DFT results

crystal & symmetry & case & theory & remark & result \\
\hline
amorphous In-Zn-O with In:Zn = 1:2 & - & O atom (neighbours Zn at 1.96 Å (which has 4 O), Zn at 2.01 Å (4 O), In at 2.12 Å (5 O), Zn at 2.28 Å (4 O)), quenched sample no. 6, free of defects, convolved with a 1 eV broadening function, energies calibrated on the observed peak of ZnO & LAK with a full core hole on r²SCAN geometries & not checked against measurements; a learned potential made the glass & peak cross-section of the O K-edge absorption (1st of 2 peaks) 1.07 Mb; peak cross-section of the O K-edge absorption (2nd of 2 peaks) 1.05 Mb \\
SiCl2N(CH3)2* dissociation to SiClN(CH3)2* and Cl* on Mo/Si-terminated t-MoSi2(110) & - & - & harmonic transition-state theory on r²SCAN+rVV10//rev-vdW-DF2 & the same calculation in rev-vdW-DF2 missed its lab check on barriers; no saddle was found on the path & log10 of the forward rate constant in s⁻¹ (200 °C) 11.7; log10 of the forward rate constant in s⁻¹ (300 °C) 12.4; log10 of the forward rate constant in s⁻¹ (400 °C) 12.8; log10 of the backward rate constant in s⁻¹ (300 °C, per site at unit coverages) 9.1 \\
single Nb_Ti substitution 2.2 Å below the (100) surface of TiN & - & - & r²SCAN+rVV10 on rescaled rev-vdW-DF2 geometries & the same calculation in rev-vdW-DF2 missed its lab check on pure metals; run without spin, though it may be magnetic; reference state: run without spin, though it may be magnetic & segregation energy (from the like site 4.2 Å deep, negative if this site is favored) -0.03 eV \\
Si3N4/Al0.25Ga0.75N stack with interfaces on the polar Al0.25Ga0.75N faces & - & N atom (bonded to 2 Al at 1.83 to 1.99 Å and 2 Ga at 1.90 to 1.91 Å; 4.6 Å from the defect's centre; 1.3 Å into the Al0.25Ga0.75N from the interface at the N face (000-1) of Al0.25Ga0.75N) at an N vacancy (charge +1; 5.8 Å into the Al0.25Ga0.75N from the interface at the N face (000-1) of Al0.25Ga0.75N) in a stack & HSE06 ΔSCF & atoms' shifts narrowly missed their lab check; one small model of the interface & core-level N 1s binding-energy shift (relative to the mean line inside the Al0.25Ga0.75N without the defect) 0.05 eV \\
Si(100)-2×1 slab with the dangling bond of every dimer atom saturated by one H & - & reaction Si-H* + Ti(NMe2)4 → Si-NMe2* + TiH(NMe2)3 (ligand's swap with surface hydrogen), simulation cell of area 1.18 nm² & r²SCAN+rVV10 & - & length of the new Si-N bond in the product 1.73 Å \\
amorphous Ga-Zn-O with Ga:Zn = 2:1 & - & Ga atom (bonded to 4 O; 3.64 Å from the defect) at interstitial H (charge +1; as a hydroxyl; nearest metals Ga at 2.3 Å, Zn at 2.4 Å, Ga at 2.5 Å, Ga at 2.5 Å and Zn at 2.6 Å) & HSE06 on r²SCAN geometries & such values missed their lab check; a learned potential made the glass & quadrupole coupling C_Q of ⁷¹Ga -16.6 MHz \\
silicon carbide & P63mc & tungsten on the silicon sublattice at the Si core of a basal 90° Shockley partial, 4H polytype, Burgers vector 1/3⟨1-100⟩, line along ⟨11-20⟩, glide plane (0001), core structure: glide set, with the single-period reconstruction, one defect per 12.3 Å of line & HSE06 on r²SCAN geometries & the same calculation in r2SCAN missed its lab check in Si & binding energy to the dislocation (positive if they attract, Fermi level 0.76 eV above the valence band) 0.75 eV; binding energy to the dislocation (positive if they attract, Fermi level 2.61 eV above the valence band) 1.65 eV \\
C-doped BAs (F-43m, 3.12% of As sites substituted, 1.1×10²¹ cm⁻³) & - & neutral dopants on a regular lattice, r2SCAN cell of the dopant-free crystal, SOC off & LAK on r²SCAN geometries & not checked against measurements & number of free holes per dopant 1 \\
aqueous species In(C5H8NO2)(H2O)4²⁺ & - & octahedral, singlet, ligand bound by 1 amine N and 1 carboxyl O; ligand, in any protonation state: L-prolinate & B3LYP-D4/C-PCM with 12 explicit outer waters & - & mean bond length from In to the ligand's carboxyl O 2.176 Å; mean bond length from In to the ligand's amine N 2.255 Å; mean bond length from In to water 2.199 Å; number of hydrogen bonds donated to the outer waters 7; number of hydrogen bonds accepted from the outer waters 2 \\
OH-terminated α-Al2O3(0001) with 15.3 bridging OH nm⁻² & - & band of the antisymmetric C-H stretch of CH2 bonded to two C (mixed with the antisymmetric C-H stretch of CH2 bonded to C and Si; antisymmetric C-H stretch of CH3 bonded to C; one mode per cell) at the reacting site after the step O-H* + Si(nPr)Cl3 → O-Si(nPr)Cl2* + HCl, simulation cell of 1.4 nm² & rev-vdW-DF2 & not checked against measurements; the product may have lower forms & infrared intensity (per cell, field normal to the surface) 11 km/mol \\
interstitial N at the coincidence interface of Si-terminated CoSi2(111) with Ru(0001) & - & one solute atom per 0.86 nm², matched at 7:13 surface cells, rotated by 5.2°, Ru strained by 2% and 2% & RPBE & not checked against measurements; an idealized interface, with no sites tried inside the Ru; it has slipped into the other material's first layer & segregation energy from its most stable form, which pushes one Co off its site into an interstice, in bulk CoSi2 (negative if bound) (most stable site) -0.64 eV \\
aluminum nitride & - & nearest-neighbor Mg_Al–C_N pair, charge -1, spin 1/2, about C3v symmetry, nucleus: N with 4 Al at 1.88 to 1.92 Å, 2.94 Å from the atom with the most spin, mean of 3 alike & DFT-HSE06 & - & principal ¹⁴N hyperfine value (smallest in size) 4.64 MHz; principal ¹⁴N hyperfine value (middle in size) 4.70 MHz; principal ¹⁴N hyperfine value (largest in size) 11.1 MHz; core-polarization part of the isotropic ¹⁴N hyperfine coupling -1.94 MHz \\
rearranged form of fluorinated β-Ga2O3(010), with terminal F and bridging F & - & recoil ejection of O from the surface, 11.9 eV O recoil perpendicular to and away from the surface, site 3.01 Å below the outermost atom, 4 O–Ga surface bonds, cell area 1.37 nm², 0 K, one run & r²SCAN molecular dynamics & - & magnetic moment within the O's atomic spheres (at 4.58 fs) 0.00 μB; magnetic moment within the O's atomic spheres (at 9.69 fs) 0.00 μB; magnetic moment within the O's atomic spheres (at 15.37 fs) 0.00 μB; magnetic moment within the O's atomic spheres (at 23.47 fs) 1.12 μB; magnetic moment within the O's atomic spheres (at 34 fs) 1.40 μB; magnetic moment within the O's atomic spheres (at 47.88 fs) 1.43 μB \\
glassy SiO_x at x = 1.5 (Si44O66 structural model) & - & reaction Si-O + HCl → Si-Cl + H-O of one molecule with one Si-O bond, at one 1.63 Å bond picked as typical, with the attacked Si bonded to 3 O and 1 Si, and the leaving O to 2 Si at an angle of 146° to the bond, before the molecule comes & r²SCAN+rVV10 & the glass is a bond-switching model & Bader charge of the attacked Si 2.58 e; Bader charge of the leaving O -1.65 e \\
magnesium aluminate spinel & Fd-3m & Ba_Al defect & r²SCAN with HSE06 band edges & a further charge may be stable; this method missed its lab check & highest stable charge 0.00 e; lowest stable charge -1 e \\
Ru2Al3 & I4/mmm & freestanding 1.09-nm-thick (110)-oriented thin film, at 300 K, for charge transport in the [1-1-1] direction in a slab of 5 atomic planes & PBEsol on rescaled r²SCAN geometries & not checked against measurements & ballistic conductance per width 5.61 G₀/nm; ballistic conductance per cross-sectional area 0.400 ×10¹⁵ S/m²; ratio to the bulk's ballistic conductance per area 1.21; ratio to the bulk's conductivity (at the same constant relaxation time) 0.904 \\